Simulation summary

[rSCAN] IrNi (space group No. 123) (remark: doubtful: the cell and its end members may not have kept one structure): ΔH_mix from the Fm-3m end members Ir and Ni = 56.79 meV per atom